First-principles data

- otherwise H-covered AlN(0001), reaction B(C2H5)3(g) + NH2* → NH(B(C2H5)2)* + C2H6(g) (exchange with a surface group; the two bonds swap partners) at a surface Al atom, H on three top atoms in four, a neighbouring Al bears H, 1.00 nm² cell: HSE06-D3(BJ)//r2SCAN+rVV10 (remark: its k-points omit Γ, so the gap may be too wide; the surface rearranged as it relaxed) calculated gap of the thin slab with its surface states (before the step) 5.01 eV, highest occupied level of the slab (before the step, relative to vacuum) -8.07 eV, lowest unoccupied level of the slab (before the step, relative to vacuum) -3.06 eV, calculated gap of the thin slab with its surface states (at the transition state) 3.64 eV, calculated gap of the thin slab with its surface states (after the step, with any gaseous product gone) 4.73 eV, highest occupied level of the slab (after the step, with any gaseous product gone, relative to vacuum) -7.63 eV
- Cl-terminated Si(111), reaction SiH4(g) + Cl* → SiH3* + HCl(g) (exchange with a surface group; the two bonds swap partners) at a surface Si atom, 1.15 nm² cell: r2SCAN+rVV10 (remark: its k-points omit Γ, so the gap may be too wide) calculated gap of the thin slab with its surface states (before the step) 1.19 eV, calculated gap of the thin slab with its surface states (at the transition state) 1.19 eV, calculated gap of the thin slab with its surface states (after the step, with any gaseous product gone) 1.20 eV
- Si0.5Ge0.5(100), with OH on each dimer's Si and H on its Ge, on alternate sides of the row, etch step (*GeH)(*Si)2Si(OH) + H2O(g) + H2O(g) → (*GeH)(*Si)Si(OH)2 + *SiH + H2O(g) (H2O breaking the Si-Si back bond, with a second H2O as the proton's relay), at the Si that starts bonded to O at 1.66, Si at 2.35, Si at 2.36 and Ge at 2.47 Å, whose 2.36 Å bond breaks, 1.22 nm² cell: HSE06-D3(BJ)//r2SCAN+rVV10 (remark: its k-points omit Γ, so the gap may be too wide; one random arrangement of the alloy) calculated gap of the thin slab with its surface states (before the step) 1.89 eV, highest occupied level of the slab (before the step, relative to vacuum) -4.99 eV, lowest unoccupied level of the slab (before the step, relative to vacuum) -3.10 eV, calculated gap of the thin slab with its surface states (at the transition state) 1.73 eV, calculated gap of the thin slab with its surface states (after the step, with any gaseous product gone) 2.04 eV, highest occupied level of the slab (after the step, with any gaseous product gone, relative to vacuum) -5.01 eV
- α-cristobalite SiO2(101) with 4.9 NH2 per nm², etch step (*O)SiF3 + H2O(g) → *OH + SiF3(OH)(g) (H2O breaking the last Si-O back bond; once the site has reacted with 2 HF), 1.63 nm² cell: HSE06-D3(BJ)//r2SCAN+rVV10 (remark: the surface is metastable, as it has a lower form) calculated gap of the thin slab with its surface states (before the step) 6.13 eV, highest occupied level of the slab (before the step, relative to vacuum) -6.96 eV, lowest unoccupied level of the slab (before the step, relative to vacuum) -0.83 eV, calculated gap of the thin slab with its surface states (at the transition state) 6.03 eV, calculated gap of the thin slab with its surface states (after the step, with any gaseous product gone) 6.07 eV, highest occupied level of the slab (after the step, with any gaseous product gone, relative to vacuum) -6.80 eV
- non-crystalline Si3N4 with areal densities of 4.3 fluorine atoms/nm² and 4.3 NH groups/nm², etch step (*N)2(*NH)SiF + H2O(g) → (*N)2SiF(OH)···*NH2 (H2O adding across the Si-N back bond (to *NH)), at the Si that starts bonded to F at 1.59, N at 1.69, N at 1.80 and N at 1.84 Å, 1.16 nm² cell: HSE06-D3(BJ)//r2SCAN+rVV10 (remark: one patch of a glass that a learned potential made; one site of one small amorphous model; the surface is metastable, as it has a lower form) calculated gap of the thin slab with its surface states (before the step) 4.96 eV, highest occupied level of the slab (before the step, relative to vacuum) -6.93 eV, lowest unoccupied level of the slab (before the step, relative to vacuum) -1.96 eV, calculated gap of the thin slab with its surface states (at the transition state) 5.12 eV
- Ge(111) with a monolayer of H (one on each outermost Ge atom), etch step (*Ge)2GeF2 + HCl(g) → (*Ge)GeClF2 + *GeH (HCl breaking the Ge-Ge back bond; once the site has reacted with 1 HF), 1.25 nm² cell: HSE06-D3(BJ)//r2SCAN+rVV10 (remark: its k-points omit Γ, so the gap may be too wide) calculated gap of the thin slab with its surface states (before the step) 1.89 eV, highest occupied level of the slab (before the step, relative to vacuum) -5.38 eV, lowest unoccupied level of the slab (before the step, relative to vacuum) -3.49 eV, calculated gap of the thin slab with its surface states (at the transition state) 1.47 eV, calculated gap of the thin slab with its surface states (with the products adsorbed) 1.79 eV
- hydroxylated m-HfO2(-111) with 2.3 terminal and 2.3 bridging OH per nm², reaction OH* + tBuOH → OtBu* + H2O (surface group's replacement), 1.31 nm² cell: HSE06-D3(BJ)//r2SCAN+rVV10 calculated gap of the thin slab with its surface states (before the step) 5.93 eV, highest occupied level of the slab (before the step, relative to vacuum) -7.75 eV, lowest unoccupied level of the slab (before the step, relative to vacuum) -1.82 eV, calculated gap of the thin slab with its surface states (at the transition state) 5.66 eV, calculated gap of the thin slab with its surface states (after the step, with any gaseous product gone) 5.19 eV, highest occupied level of the slab (after the step, with any gaseous product gone, relative to vacuum) -6.86 eV
- bare α-Al2O3(1-102), etch step *AlF2 + HF(g) → *AlF2-F + H (on 1 O), where F is shared with Al (HF splitting its H-F bond; once the site has reacted with 2 HF), 1.22 nm² cell: r2SCAN+rVV10 calculated gap of the thin slab with its surface states (before the step) 4.67 eV, calculated gap of the thin slab with its surface states (with the products adsorbed) 4.78 eV